Calculated properties

Pb solute at the Σ5(310)[001] STGB in bcc Mo, site of lowest segregation energy, one solute atom per 0.78 nm²; r²SCAN; shortest Pb-Mo distance from the solute 2.73 Å; Bader charge of the Pb solute -0.35 e; Voronoi volume of the Pb solute 18.9 Å³